crystal & space group & theory & softest optical mode frequency at q = 0 (negative if unstable) [cm^-1] \\
\hline
Y5AuSe4 & I4/m & SevenNet-l3i5 (machine-learned potential) & 33.23 \\
CoNiAs & Pnma & PBEsol & 94.24 \\
Ba4PI5 & C2/m & PET-OMAD-S (machine-learned potential) & 17.52 \\
La$_2$AsSe & P4/mmm & PBEsol & 75.54 \\
MgLaNi$_2$Si$_2$ & P$\bar{3}$m1 & SevenNet-l3i5 (machine-learned potential) & 95.41 \\
ScPtPdIn & F$\bar{4}$3m & PBEsol & 84.42 \\
SrGe$_2$P$_2$ & R$\bar{3}$m & rVV10 & 70.55 \\
Ca$_4$Sn$_2$N & I4$_1$/amd & PET-OMAD-S (machine-learned potential) & 25.09 \\
YScCTe & P6$_3$mc & PBEsol & 76.53 \\
Ag3Te2 & P-421m & PBEsol & 39.40 \\
V$_2$Ni$_3$ & Cmcm & MEAM (force field) & 148.6 \\
InGa$_4$NAs$_4$ & R3m & PBEsol & 39.11 \\
KGeO6I & P312 & PBEsol & 103.4 \\
MoTiV2O8 & Cmm2 & PET-OMat-S (machine-learned potential) & 117.9 \\
ordered Hg$_{0.8}$Zn$_{0.2}$S & I$\bar{4}$m2 & PBEsol & 20.65 \\
Cs$_4$RhO$_4$ & C2/m & SevenNet-l3i5 (machine-learned potential) & 47.96 \\